{"compound": "Ca2Ru3RhSi4", "space_group": "P-4m2", "method": "r²SCAN", "shear elastic modulus [GPa]": 76.8, "elastic modulus [GPa]": 192, "Poisson's coefficient ν": 0.25, "theoretical density [g/cc]": 5.92, "incompressibility K [GPa]": 124, "universal anisotropy": 0.38}
{"compound": "MoPt2-type CrNi2", "method": "r²SCAN", "shear elastic modulus [GPa]": 104, "elastic modulus [GPa]": 262, "Poisson's coefficient ν": 0.26, "theoretical density [g/cc]": 8.44, "incompressibility K [GPa]": 182, "universal anisotropy": 1.2}
{"compound": "Dy2SnS5", "space_group": "Pbam", "method": "r²SCAN", "shear elastic modulus [GPa]": 49.2, "elastic modulus [GPa]": 124, "Poisson's coefficient ν": 0.26, "theoretical density [g/cc]": 6.04, "incompressibility K [GPa]": 85.1, "universal anisotropy": 0.11}
{"compound": "Ca2PdAlO6", "space_group": "P2_1/c", "method": "r²SCAN", "shear elastic modulus [GPa]": 84.0, "elastic modulus [GPa]": 218, "Poisson's coefficient ν": 0.30, "theoretical density [g/cc]": 4.79, "incompressibility K [GPa]": 179, "universal anisotropy": 0.15}